Computed values

formula & symmetry & case & functional & result \\
\hline
tetragonal CaAg9Al2 & I41/amd & - & DFT (r2SCAN) & average volume per atom 19 Å3/atom \\
L12 Fe3Ga & Pm-3m & - & the RPA on formation and cohesion (on r2SCAN's orbitals) & RPA cohesive energy 3.94 eV per atom; formation energy in the random phase approximation -0.099 eV per atom \\
orthorhombic Na2CuP & Cmcm & - & r2SCAN+rVV10 & total magnetic moment per atom 0.0 μ_B/atom \\
monoclinic AuAsO4 & C2/c & - & DFT (r2SCAN) & density ρ 6.06 g cm⁻³; ΔE vs. competing phases -45 meV/atom; cohesive energy E_c 3.75 eV per atom \\
tetragonal ThFe4Al8 & I4/mmm & - & DFT (r2SCAN) & density ρ 5.71 g cm⁻³; ΔE vs. competing phases -36 meV/atom; cohesive energy E_c 4.46 eV per atom; Fermi-level density of states 0.49 per eV per atom \\
PdAs2O6 & P-31m & - & DFT (r2SCAN) & average volume per atom 11 Å3/atom \\
Zn2ScSbO6 & R3 & - & hybrid DFT (HSE06) & computed minimum direct band gap 4.53 eV \\
CuAl3P2Se2 & P-4m2 & - & a photovoltaic cell's simulation (drift-diffusion, with HSE06's gap and AMSET on r2SCAN's bands) & power conversion efficiency under 405 nm laser illumination 35.3 %; fill factor under 405 nm laser illumination 85 %; zero-bias spectral responsivity (SR) at a laser wavelength of 405 nm 311 mA/W; Voc (405 nm laser) 1.34 V \\
tetragonal LaPd2Al2(101) & P4/nmm & - & DFT (r2SCAN) & vacuum work function 3.1 eV \\
cryolite-type sodium hexafluoroindate & - & gap: G0W0 & G0W0@r2SCAN & computed lowest direct QP bandgap (G0W0, before subtracting the exciton binding energy) 10.20 eV \\
Ba5Cr5O14 & P-3m1 & - & hybrid DFT (HSE06) & ΔE_f -2.5 eV per atom \\
tetragonal BaMg2F6 & P4/mmm & - & AFQMC on cohesion (against r2SCAN) & AFQMC correction to E_coh -0.05 eV per atom \\
triclinic KFe2Al3Si2O10(OH)2 & P1 & - & hybrid DFT (HSE06) & computed minimum direct band gap 3.79 eV \\
monoclinic ordered CuGaTe1.5S0.5 & C2 & - & hybrid DFT (HSE06) & computed E_gap 1.4 eV \\
tetragonal Ti4MnRu3 & P4/mmm & no spin & DFT (r2SCAN) & density ρ 8.11 g cm⁻³; cohesive energy E_c 5.77 eV per atom; Fermi-level density of states 0.40 per eV per atom \\
monoclinic Ag2HgGeSe2S2 & C2 & - & r2SCAN+rVV10 & density ρ 6.15 g cm⁻³; ΔE vs. competing phases 21 meV/atom; cohesive energy E_c 3.09 eV per atom \\